* 2H-SiC, -0.75% (0001) biaxial strain: PBEsol theoretical band gap 2.0 eV; vs measured: unstrained SiC (2H, P63mc): band gap = 3.2 eV
* Sn2OH2 (C2/m, #12): rev-vdW-DF2 theoretical smallest direct gap 0.364 eV